Q: What does r2SCAN+rVV10 give for Cd3GaSb3 (P212121)?
A: The atomic volume is 30 Å^3/atom.

Task: estimate the r2SCAN result for NdIrSb (P63mc).
Answer: heat of formation -0.9 eV per atom

Q: What does r2SCAN+U give for CuF7V (P21/m)?
A: The atomic volume is 14 Å^3/atom.

Task: estimate the r2SCAN result for CuNaTe (F-43m).
Answer: mass density 5.48 g/cm3, formation energy with respect to competing phases 107 meV per atom and cohesive energy Ec 2.92 eV per atom